PBEsol predicts that GB diffusion of Ta in fcc Cu, Σ9 (221)[1-10] symmetric tilt boundary (remark: the same calculation in r2SCAN missed its lab check) has an energy penalty for substitutional occupancy by Ta relative to its most stable state there of 0.00 eV, a relative energy of the substitutional Ta–vacancy pair on Cu sites, referenced to the most stable Ta state there of 0.11 eV and a relative energy of the Ta interstitial or interstitialcy, referenced to the most stable Ta state there of 0.85 eV.